Computed values

CdSiCS (#156) by r2SCAN meta-GGA -> conduction-band effective mass 0.31 m₀
AlGaAs2 (#156), +3.6% (0001) biaxial strain by LAK -> conduction-band effective mass 0.15 m₀
BeSiCO (#38) by PBE+D3 -> conduction-band effective mass 0.30 m₀
GeTiO3 (#148) by vdW-DF2 -> conduction-band effective mass 1.55 m₀
Al2Sc5LaO12 (#8), same cell size and shape as LaY5Al2O12 by r2SCAN meta-GGA (remark: doubtful) -> conduction-band effective mass 8.78 m₀
SiGe5N8 (#6), +1.6% axial strain in the [010] direction by DFT (PBE) -> conduction-band effective mass 0.27 m₀
Ta3VO10 (Pm) by DFT (PBEsol) (remark: doubtful) -> conduction-band effective mass 2.92 m₀
In3AlN4 (#8) by r2SCAN meta-GGA -> conduction-band effective mass 0.10 m₀
SnGeO4 (#65), +3% (010) biaxial strain by r2SCAN meta-GGA -> conduction-band effective mass 0.17 m₀
AlInO3 (#194) by rSCAN -> conduction-band effective mass 0.29 m₀
SnGe4SeTe4 (Cm), +2% biaxial strain in the (010) plane by r2SCAN meta-GGA -> conduction-band effective mass 0.24 m₀
SnSi2O6 (C222) by DFT (PBE) -> conduction-band effective mass 0.64 m₀